DFT results

monoclinic C12H13Br2OP (Cc) / r²SCAN+rVV10 / mean Bader basin volume V_Bader of C 10.9 Å^3 / mean Bader basin volume V_Bader of H 6.4 Å^3 / mean Bader basin volume V_Bader of P 5.4 Å^3 / mean Bader basin volume V_Bader of O 19.0 Å^3 / mean Bader basin volume V_Bader of Br 37.1 Å^3
tetragonal YRuRhSi2 (I-4m2) / DFT (r2SCAN) / mean Bader basin volume V_Bader of Y 14.7 Å^3 / mean Bader basin volume V_Bader of Ru 19.5 Å^3 / mean Bader basin volume V_Bader of Rh 19.3 Å^3 / mean Bader basin volume V_Bader of Si 14.2 Å^3
trigonal CaScNi2P2 (P-3m1) / DFT (r2SCAN) / mean Bader basin volume V_Bader of Ca 13.1 Å^3 / mean Bader basin volume V_Bader of Sc 10.5 Å^3 / mean Bader basin volume V_Bader of Ni 15.2 Å^3 / mean Bader basin volume V_Bader of P 21.5 Å^3
ScRh4CuIn2 (P4/mmm) / DFT (r2SCAN) / mean Bader basin volume V_Bader of Sc 9.6 Å^3 / mean Bader basin volume V_Bader of Rh 18.1 Å^3 / mean Bader basin volume V_Bader of Cu 11.8 Å^3 / mean Bader basin volume V_Bader of In 14.8 Å^3
RbLa2CuSe3S (Cmcm) / r²SCAN+rVV10 / mean Bader basin volume V_Bader of Rb 27.6 Å^3 / mean Bader basin volume V_Bader of La 21.7 Å^3 / mean Bader basin volume V_Bader of Cu 15.2 Å^3 / mean Bader basin volume V_Bader of Se 36.6 Å^3 / mean Bader basin volume V_Bader of S 30.1 Å^3
YbZn2(PO4)2 (P-1) / DFT (r2SCAN) / mean Bader basin volume V_Bader of Yb 14.7 Å^3 / mean Bader basin volume V_Bader of Zn 11.0 Å^3 / mean Bader basin volume V_Bader of P 2.8 Å^3 / mean Bader basin volume V_Bader of O 15.3 Å^3
rhombohedral ScIr3Si7 (R-3c) / DFT (r2SCAN) / mean Bader basin volume V_Bader of Sc 10.7 Å^3 / mean Bader basin volume V_Bader of Ir 22.5 Å^3 / mean Bader basin volume V_Bader of Si 12.0 Å^3
orthorhombic CaNiGa4 (Cmcm) / DFT (r2SCAN) / mean Bader basin volume V_Bader of Ca 13.2 Å^3 / mean Bader basin volume V_Bader of Ni 15.1 Å^3 / mean Bader basin volume V_Bader of Ga 18.6 Å^3